According to r2SCAN+rVV10, the reaction O-AlMeCl* + O3 → O-AlCl(CH2-OOOH)* (oxidant's insertion; following O-H* + AlMe2Cl → O-AlMeCl* + CH4; the grafted Al is bonded to one O and one OH of the surface) on hydroxylated α-cristobalite SiO<sub>2</sub>(101) with 4.9 single silanols per nm² (lateral cell area of 1.63 nm²) (remark: the saddle may be that of another motion) has a zero-point vibrational energy (ZPVE) correction to the barrier height, measured from the adsorbed state of -0.04 eV and a ΔZPE of the transition state relative to the separated reactants of 0.00 eV.